First-principles data

We ran rev-vdW-DF2 on Ti in place of one Si atom 2.5 Å below the Ni/Si-terminated NiSi(111) surface (axes b < a < c) and found that its height h of Ti above the top atoms of the bare surface is -2.06 angstrom, its deviation of the titanium atom from the regular lattice position is 0.46 angstrom, its shortest Ti–Ni distance is 2.32 angstrom, its shortest Ti–Si distance is 2.78 angstrom, its AIM atomic charge q_Ti is 1.31 e and its max. host atom displacement is 0.57 angstrom.